Relaxed structures from a DFT study of an ordered alloy with P on 1 of 16 Ge sites in Ge (Fd-3m); neutral Ge15P cell of symmetry R3m, in tension along [111]

They can include metastable forms, forms that only their symmetry keeps from distorting, and reference structures, such as a clean host or a free molecule. Many lattices were held, and may come from another functional.

The crystal with its guest (Ge15P), relaxed in r2SCAN with its tensile strain held at 1% and its other strains free:
{"group": "R3m", "cell": {"a": 8.011, "c": 19.879}, "sites": [["Ge", "3a", 0, 0, 0.3756], ["Ge", "3a", 0, 0, 0.4999], ["Ge", "3a", 0, 0, 0.8749], ["Ge", "9b", 0.0015, 0.5007, 0.9995], ["Ge", "9b", 0.1668, 0.3336, 0.2087], ["Ge", "9b", 0.1674, 0.3349, 0.8334], ["Ge", "9b", 0.1677, 0.3353, 0.7087], ["P", "3a", 0, 0, 0.999]]}

The crystal with its guest (Ge15P), relaxed in r2SCAN with its tensile strain held at 2.5% and its other strains free:
{"group": "R3m", "cell": {"a": 7.988, "c": 20.174}, "sites": [["Ge", "3a", 0, 0, 0.3761], ["Ge", "3a", 0, 0, 0.4998], ["Ge", "3a", 0, 0, 0.8746], ["Ge", "9b", 0.0019, 0.501, 0.9992], ["Ge", "9b", 0.1667, 0.3334, 0.2091], ["Ge", "9b", 0.1675, 0.3349, 0.833], ["Ge", "9b", 0.168, 0.336, 0.7091], ["P", "3a", 0, 0, 0.9986]]}

The crystal with its guest (Ge15P), relaxed in r2SCAN with its tensile strain held at 5% and its other strains free:
{"group": "R3m", "cell": {"a": 7.954, "c": 20.666}, "sites": [["Ge", "3a", 0, 0, 0.3766], ["Ge", "3a", 0, 0, 0.4994], ["Ge", "3a", 0, 0, 0.8744], ["Ge", "9b", 0.0023, 0.5011, 0.9986], ["Ge", "9b", 0.1667, 0.3335, 0.2094], ["Ge", "9b", 0.1674, 0.3348, 0.8326], ["Ge", "9b", 0.1685, 0.3369, 0.7097], ["P", "3a", 0, 0, 0.9986]]}

The crystal with its guest (Ge15P), relaxed in r2SCAN with its tensile strain held at 7.5% and its other strains free:
{"group": "R3m", "cell": {"a": 7.933, "c": 21.158}, "sites": [["Ge", "3a", 0, 0, 0.1263], ["Ge", "3a", 0, 0, 0.5009], ["Ge", "3a", 0, 0, 0.6232], ["Ge", "9b", 0.0003, 0.5001, 0.1237], ["Ge", "9b", 0.0018, 0.5009, 0.501], ["Ge", "9b", 0.0041, 0.502, 0.6233], ["Ge", "9b", 0.168, 0.336, 0.335], ["P", "3a", 0, 0, 0.0008]]}

The crystal with its guest (Ge15P), relaxed in r2SCAN with its tensile strain held at 10% and its other strains free:
{"group": "R3m", "cell": {"a": 7.912, "c": 21.65}, "sites": [["Ge", "3a", 0, 0, 0.1271], ["Ge", "3a", 0, 0, 0.501], ["Ge", "3a", 0, 0, 0.623], ["Ge", "9b", 0.0004, 0.5002, 0.1235], ["Ge", "9b", 0.0022, 0.5011, 0.5012], ["Ge", "9b", 0.0044, 0.5022, 0.6231], ["Ge", "9b", 0.1681, 0.3362, 0.3351], ["P", "3a", 0, 0, 0.9999]]}

The crystal with its guest (Ge15P), relaxed in r2SCAN with its tensile strain held at 12.5% and its other strains free:
{"group": "R3m", "cell": {"a": 7.893, "c": 22.143}, "sites": [["Ge", "3a", 0, 0, 0.1285], ["Ge", "3a", 0, 0, 0.501], ["Ge", "3a", 0, 0, 0.623], ["Ge", "9b", 0.0006, 0.5003, 0.1236], ["Ge", "9b", 0.0028, 0.5014, 0.5011], ["Ge", "9b", 0.0045, 0.5023, 0.623], ["Ge", "9b", 0.1682, 0.3365, 0.3352], ["P", "3a", 0, 0, 0.9988]]}

The crystal with its guest (Ge15P), relaxed in r2SCAN with its tensile strain held at 15% and its other strains free:
{"group": "R3m", "cell": {"a": 7.885, "c": 22.635}, "sites": [["Ge", "3a", 0, 0, 0.3768], ["Ge", "3a", 0, 0, 0.4991], ["Ge", "3a", 0, 0, 0.8696], ["Ge", "9b", 0.0033, 0.5016, 0.9984], ["Ge", "9b", 0.1671, 0.3342, 0.2097], ["Ge", "9b", 0.1685, 0.337, 0.8322], ["Ge", "9b", 0.169, 0.338, 0.7104], ["P", "3a", 0, 0, 0.0025]]}

The crystal with its guest (Ge15P), relaxed in r2SCAN with its tensile strain held at 20% and its other strains free:
{"group": "R3m", "cell": {"a": 7.862, "c": 23.619}, "sites": [["Ge", "3a", 0, 0, 0.3777], ["Ge", "3a", 0, 0, 0.4994], ["Ge", "3a", 0, 0, 0.8617], ["Ge", "9b", 0.0037, 0.5018, 0.0005], ["Ge", "9b", 0.1674, 0.3347, 0.2088], ["Ge", "9b", 0.1693, 0.3385, 0.7112], ["Ge", "9b", 0.1702, 0.3405, 0.8309], ["P", "3a", 0, 0, 0.007]]}

The crystal with its guest (Ge15P), relaxed in r2SCAN with its tensile strain held at 17.5% and its other strains free:
{"group": "R3m", "cell": {"a": 7.869, "c": 23.127}, "sites": [["Ge", "3a", 0, 0, 0.3771], ["Ge", "3a", 0, 0, 0.4993], ["Ge", "3a", 0, 0, 0.8664], ["Ge", "9b", 0.0036, 0.5018, 0.9991], ["Ge", "9b", 0.1672, 0.3343, 0.2095], ["Ge", "9b", 0.1692, 0.3384, 0.7106], ["Ge", "9b", 0.1692, 0.3385, 0.8317], ["P", "3a", 0, 0, 0.0044]]}

The crystal with its guest (Ge15P), relaxed in PBEsol with its tensile strain held at 1% and its other strains free:
{"group": "R3m", "cell": {"a": 7.999, "c": 19.847}, "sites": [["Ge", "3a", 0, 0, 0.1248], ["Ge", "3a", 0, 0, 0.5002], ["Ge", "3a", 0, 0, 0.6244], ["Ge", "9b", 0.0004, 0.5002, 0.1247], ["Ge", "9b", 0.0017, 0.5008, 0.4999], ["Ge", "9b", 0.002, 0.501, 0.6247], ["Ge", "9b", 0.1675, 0.335, 0.3339], ["P", "3a", 0, 0, 0.0009]]}

The crystal with its guest (Ge15P), relaxed in PBEsol with its tensile strain held at 2.5% and its other strains free:
{"group": "R3m", "cell": {"a": 7.972, "c": 20.142}, "sites": [["Ge", "3a", 0, 0, 0.1249], ["Ge", "3a", 0, 0, 0.5004], ["Ge", "3a", 0, 0, 0.6239], ["Ge", "9b", 0.0003, 0.5001, 0.1243], ["Ge", "9b", 0.0017, 0.5008, 0.5003], ["Ge", "9b", 0.0025, 0.5013, 0.6243], ["Ge", "9b", 0.1677, 0.3353, 0.3343], ["P", "3a", 0, 0, 0.0014]]}

The crystal with its guest (Ge15P), relaxed in PBEsol with its tensile strain held at 5% and its other strains free:
{"group": "R3m", "cell": {"a": 7.936, "c": 20.633}, "sites": [["Ge", "3a", 0, 0, 0.3768], ["Ge", "3a", 0, 0, 0.4993], ["Ge", "3a", 0, 0, 0.8748], ["Ge", "9b", 0.0025, 0.5012, 0.9985], ["Ge", "9b", 0.1668, 0.3336, 0.2095], ["Ge", "9b", 0.1675, 0.335, 0.8325], ["Ge", "9b", 0.1684, 0.3369, 0.7097], ["P", "3a", 0, 0, 0.9983]]}

The crystal with its guest (Ge15P), relaxed in PBEsol with its tensile strain held at 7.5% and its other strains free:
{"group": "R3m", "cell": {"a": 7.909, "c": 21.124}, "sites": [["Ge", "3a", 0, 0, 0.1256], ["Ge", "3a", 0, 0, 0.501], ["Ge", "3a", 0, 0, 0.6229], ["Ge", "9b", 0.0002, 0.5001, 0.1235], ["Ge", "9b", 0.0019, 0.5009, 0.5011], ["Ge", "9b", 0.0041, 0.502, 0.6232], ["Ge", "9b", 0.1681, 0.3361, 0.3352], ["P", "3a", 0, 0, 0.0015]]}

The crystal with its guest (Ge15P), relaxed in PBEsol with its tensile strain held at 10% and its other strains free:
{"group": "R3m", "cell": {"a": 7.882, "c": 21.615}, "sites": [["Ge", "3a", 0, 0, 0.3773], ["Ge", "3a", 0, 0, 0.4988], ["Ge", "3a", 0, 0, 0.874], ["Ge", "9b", 0.0031, 0.5015, 0.9979], ["Ge", "9b", 0.1668, 0.3336, 0.2101], ["Ge", "9b", 0.1677, 0.3354, 0.832], ["Ge", "9b", 0.1689, 0.3378, 0.7103], ["P", "3a", 0, 0, 0.9992]]}

The crystal with its guest (Ge15P), relaxed in PBEsol with its tensile strain held at 12.5% and its other strains free:
{"group": "R3m", "cell": {"a": 7.861, "c": 22.107}, "sites": [["Ge", "3a", 0, 0, 0.1275], ["Ge", "3a", 0, 0, 0.5012], ["Ge", "3a", 0, 0, 0.6225], ["Ge", "9b", 0.0004, 0.5002, 0.1231], ["Ge", "9b", 0.0028, 0.5014, 0.5015], ["Ge", "9b", 0.0047, 0.5023, 0.6228], ["Ge", "9b", 0.1684, 0.3368, 0.3355], ["P", "3a", 0, 0, 0.9996]]}

The crystal with its guest (Ge15P), relaxed in PBEsol with its tensile strain held at 15% and its other strains free:
{"group": "R3m", "cell": {"a": 7.843, "c": 22.598}, "sites": [["Ge", "3a", 0, 0, 0.3778], ["Ge", "3a", 0, 0, 0.4988], ["Ge", "3a", 0, 0, 0.8707], ["Ge", "9b", 0.0036, 0.5018, 0.998], ["Ge", "9b", 0.1669, 0.3337, 0.2104], ["Ge", "9b", 0.1685, 0.3371, 0.8314], ["Ge", "9b", 0.1692, 0.3385, 0.7106], ["P", "3a", 0, 0, 0.0016]]}

The crystal with its guest (Ge15P), relaxed in PBEsol with its tensile strain held at 20% and its other strains free:
{"group": "R3m", "cell": {"a": 7.82, "c": 23.581}, "sites": [["Ge", "3a", 0, 0, 0.1352], ["Ge", "3a", 0, 0, 0.5017], ["Ge", "3a", 0, 0, 0.6215], ["Ge", "9b", 0.0007, 0.5003, 0.1236], ["Ge", "9b", 0.0058, 0.5029, 0.6221], ["Ge", "9b", 0.0064, 0.5032, 0.5033], ["Ge", "9b", 0.1686, 0.3372, 0.3334], ["P", "3a", 0, 0, 0.9945]]}

The crystal with its guest (Ge15P), relaxed in PBEsol with its tensile strain held at 22.5% and its other strains free:
{"group": "R3m", "cell": {"a": 7.809, "c": 24.072}, "sites": [["Ge", "3a", 0, 0, 0.3807], ["Ge", "3a", 0, 0, 0.4965], ["Ge", "3a", 0, 0, 0.8557], ["Ge", "9b", 0.0041, 0.502, 0.0032], ["Ge", "9b", 0.1678, 0.3357, 0.2078], ["Ge", "9b", 0.1695, 0.339, 0.7132], ["Ge", "9b", 0.1722, 0.3444, 0.8281], ["P", "3a", 0, 0, 0.0099]]}

The crystal with its guest (Ge15P), relaxed in PBEsol with its tensile strain held at 17.5% and its other strains free:
{"group": "R3m", "cell": {"a": 7.824, "c": 23.089}, "sites": [["Ge", "3a", 0, 0, 0.3782], ["Ge", "3a", 0, 0, 0.4986], ["Ge", "3a", 0, 0, 0.8687], ["Ge", "9b", 0.0038, 0.5019, 0.9986], ["Ge", "9b", 0.1668, 0.3335, 0.2103], ["Ge", "9b", 0.1689, 0.3378, 0.8307], ["Ge", "9b", 0.1695, 0.3389, 0.7108], ["P", "3a", 0, 0, 0.0032]]}

The crystal with its guest (Ge15P), relaxed in RPBE with its tensile strain held at 1% and its other strains free:
{"group": "R3m", "cell": {"a": 8.214, "c": 20.359}, "sites": [["Ge", "3a", 0, 0, 0.1247], ["Ge", "3a", 0, 0, 0.5002], ["Ge", "3a", 0, 0, 0.6245], ["Ge", "9b", 0.0004, 0.5002, 0.1248], ["Ge", "9b", 0.0019, 0.501, 0.4998], ["Ge", "9b", 0.0024, 0.5012, 0.6248], ["Ge", "9b", 0.1676, 0.3353, 0.334], ["P", "3a", 0, 0, 0.0006]]}

The crystal with its guest (Ge15P), relaxed in RPBE with its tensile strain held at 2.5% and its other strains free:
{"group": "R3m", "cell": {"a": 8.191, "c": 20.662}, "sites": [["Ge", "3a", 0, 0, 0.3759], ["Ge", "3a", 0, 0, 0.4996], ["Ge", "3a", 0, 0, 0.8752], ["Ge", "9b", 0.0023, 0.5011, 0.999], ["Ge", "9b", 0.1669, 0.3337, 0.2089], ["Ge", "9b", 0.1677, 0.3353, 0.8333], ["Ge", "9b", 0.1681, 0.3363, 0.7089], ["P", "3a", 0, 0, 0.999]]}

The crystal with its guest (Ge15P), relaxed in RPBE with its tensile strain held at 5% and its other strains free:
{"group": "R3m", "cell": {"a": 8.157, "c": 21.166}, "sites": [["Ge", "3a", 0, 0, 0.3764], ["Ge", "3a", 0, 0, 0.4993], ["Ge", "3a", 0, 0, 0.875], ["Ge", "9b", 0.0028, 0.5014, 0.9985], ["Ge", "9b", 0.1668, 0.3336, 0.2093], ["Ge", "9b", 0.1677, 0.3354, 0.8329], ["Ge", "9b", 0.1685, 0.337, 0.7094], ["P", "3a", 0, 0, 0.9991]]}

The crystal with its guest (Ge15P), relaxed in RPBE with its tensile strain held at 7.5% and its other strains free:
{"group": "R3m", "cell": {"a": 8.13, "c": 21.669}, "sites": [["Ge", "3a", 0, 0, 0.1258], ["Ge", "3a", 0, 0, 0.5008], ["Ge", "3a", 0, 0, 0.6233], ["Ge", "9b", 0.0003, 0.5002, 0.1238], ["Ge", "9b", 0.0022, 0.5011, 0.5007], ["Ge", "9b", 0.0044, 0.5022, 0.6235], ["Ge", "9b", 0.1682, 0.3364, 0.3352], ["P", "3a", 0, 0, 0.0006]]}

The crystal with its guest (Ge15P), relaxed in RPBE with its tensile strain held at 10% and its other strains free:
{"group": "R3m", "cell": {"a": 8.106, "c": 22.173}, "sites": [["Ge", "3a", 0, 0, 0.1271], ["Ge", "3a", 0, 0, 0.5008], ["Ge", "3a", 0, 0, 0.6231], ["Ge", "9b", 0.0003, 0.5002, 0.1237], ["Ge", "9b", 0.0026, 0.5013, 0.5008], ["Ge", "9b", 0.0052, 0.5026, 0.6234], ["Ge", "9b", 0.1684, 0.3367, 0.3353], ["P", "3a", 0, 0, 0]]}

The crystal with its guest (Ge15P), relaxed in RPBE with its tensile strain held at 12.5% and its other strains free:
{"group": "R3m", "cell": {"a": 8.085, "c": 22.677}, "sites": [["Ge", "3a", 0, 0, 0.1285], ["Ge", "3a", 0, 0, 0.5008], ["Ge", "3a", 0, 0, 0.623], ["Ge", "9b", 0.0005, 0.5002, 0.1235], ["Ge", "9b", 0.0035, 0.5017, 0.501], ["Ge", "9b", 0.0053, 0.5026, 0.6233], ["Ge", "9b", 0.1685, 0.3371, 0.3352], ["P", "3a", 0, 0, 0.9986]]}

The crystal with its guest (Ge15P), relaxed in RPBE with its tensile strain held at 15% and its other strains free:
{"group": "R3m", "cell": {"a": 8.071, "c": 23.181}, "sites": [["Ge", "3a", 0, 0, 0.377], ["Ge", "3a", 0, 0, 0.4992], ["Ge", "3a", 0, 0, 0.8694], ["Ge", "9b", 0.0039, 0.5019, 0.9984], ["Ge", "9b", 0.167, 0.334, 0.21], ["Ge", "9b", 0.1689, 0.3378, 0.8321], ["Ge", "9b", 0.1695, 0.3389, 0.7099], ["P", "3a", 0, 0, 0.0028]]}

The crystal with its guest (Ge15P), relaxed in RPBE with its tensile strain held at 17.5% and its other strains free:
{"group": "R3m", "cell": {"a": 8.061, "c": 23.685}, "sites": [["Ge", "3a", 0, 0, 0.135], ["Ge", "3a", 0, 0, 0.5005], ["Ge", "3a", 0, 0, 0.6229], ["Ge", "9b", 0.0012, 0.5006, 0.1236], ["Ge", "9b", 0.0063, 0.5032, 0.623], ["Ge", "9b", 0.0064, 0.5032, 0.5016], ["Ge", "9b", 0.1687, 0.3373, 0.3339], ["P", "3a", 0, 0, 0.995]]}

The crystal with its guest (Ge15P), relaxed in RPBE with its tensile strain held at 20% and its other strains free:
{"group": "R3m", "cell": {"a": 8.051, "c": 24.189}, "sites": [["Ge", "3a", 0, 0, 0.3783], ["Ge", "3a", 0, 0, 0.4987], ["Ge", "3a", 0, 0, 0.8554], ["Ge", "9b", 0.0042, 0.5021, 0.0021], ["Ge", "9b", 0.1681, 0.3361, 0.2083], ["Ge", "9b", 0.1698, 0.3396, 0.712], ["Ge", "9b", 0.172, 0.344, 0.8302], ["P", "3a", 0, 0, 0.0098]]}

The crystal with its guest (Ge15P), relaxed in RPBE with its tensile strain held at 18.75% and its other strains free:
{"group": "R3m", "cell": {"a": 8.057, "c": 23.937}, "sites": [["Ge", "3a", 0, 0, 0.3773], ["Ge", "3a", 0, 0, 0.4996], ["Ge", "3a", 0, 0, 0.8613], ["Ge", "9b", 0.0039, 0.502, 0.0004], ["Ge", "9b", 0.1674, 0.3349, 0.2093], ["Ge", "9b", 0.1701, 0.3403, 0.7108], ["Ge", "9b", 0.1706, 0.3412, 0.8312], ["P", "3a", 0, 0, 0.0067]]}

The crystal with its guest (Ge15P), relaxed in RPBE with its tensile strain held at 16.28% and its other strains free:
{"group": "R3m", "cell": {"a": 8.07, "c": 23.439}, "sites": [["Ge", "3a", 0, 0, 0.3772], ["Ge", "3a", 0, 0, 0.4992], ["Ge", "3a", 0, 0, 0.8667], ["Ge", "9b", 0.0039, 0.502, 0.999], ["Ge", "9b", 0.1671, 0.3342, 0.2097], ["Ge", "9b", 0.1694, 0.3388, 0.8317], ["Ge", "9b", 0.1698, 0.3397, 0.7104], ["P", "3a", 0, 0, 0.0042]]}
